With DFT (r2SCAN), we obtain for the copper gallium germanide Cu₆GaGe in Pmm2, No. 25 an electrons per atom (filled shells, Ge 4s) of 1.6, a band centre from the Fermi level (filled shells, Ge 4s) of -9.19 eV, an electrons per atom (filled shells, Ge 4p) of 3.4 and a band centre from the Fermi level (filled shells, Ge 4p) of -4.35 eV. With DFT (r2SCAN), we obtain for the iron nickel phosphide Fe₃NiP₄ in Pm, No. 6 an electrons per atom (filled shells, Fe 3d) of 7.0, a band centre from the Fermi level (filled shells, Fe 3d) of -2.77 eV, an electrons per atom (filled shells, Ni 3d) of 8.8, a band centre from the Fermi level (filled shells, Ni 3d) of -3.22 eV, an electrons per atom (filled shells, P 3p) of 3.6 and a band centre from the Fermi level (filled shells, P 3p) of -5.47 eV. With r²SCAN+rVV10, we obtain for Sr5Bi3F in I4/mcm an electrons per atom (filled shells, Bi 6s) of 1.8, a band centre from the valence band top (filled shells, Bi 6s) of -10.18 eV, an electrons per atom (filled shells, Bi 6p) of 4.9, a band centre from the valence band top (filled shells, Bi 6p) of -1.66 eV, an electrons per atom (filled shells, F 2p) of 5.8 and a band centre from the valence band top (filled shells, F 2p) of -7.52 eV. Calculations on VMnNi₂ intermetallic in P4/mmm, No. 123 with DFT (r2SCAN) yield an electrons per atom (filled shells, V 3d) of 3.9, a band centre from the Fermi level (filled shells, V 3d) of -2.35 eV, an electrons per atom (filled shells, Mn 3d) of 5.8, a band centre from the Fermi level (filled shells, Mn 3d) of -2.73 eV, an electrons per atom (filled shells, Ni 3d) of 8.8 and a band centre from the Fermi level (filled shells, Ni 3d) of -2.37 eV.